DFT results

* Fe2P-type Mn2P [P-62m]: r²SCAN ΔH_f -0.54 eV per atom
* hexagonal GeTa₄S₈ [P6₃/mmc]: r2SCAN+rVV10 ρ 6.80 g/cm³, E_compound − E_competing phases -2 meV atom⁻¹, cohesive energy E_c 5.89 eV per atom, density of states at the Fermi level 0.31 per eV per atom